Calculations on ordered ZnS0.5Se0.25Te0.25 (Pm) (-1.6% uniaxial strain parallel to [100]) with PET-MAD-S 1.6+D3(BJ) (machine-learned potential) yield an energy relative to the unstrained cell of 1.905 meV/atom and a uniaxial stress, positive in tension of -1.717 GPa.
With LDA, we obtain for Bi2SO6 (C2/c) an energy of formation of -1.55 eV/atom.